Simulation summary

| Crystal | Symmetry | Functional | Result |
|---|---|---|---|
| La2Ni3PdAs4 | C222 | DFT (r2SCAN) | Pd–neighbour distance averaged over the 4 closest atoms 2.493 angstrom |
| monoclinic Cs<sub>2</sub>NiPdCoS<sub>4</sub> | C2/m | hybrid DFT (HSE06) | Pd–neighbour distance averaged over the 4 closest atoms 2.351 angstrom; Ni–neighbour distance averaged over the 4 closest atoms 2.219 angstrom |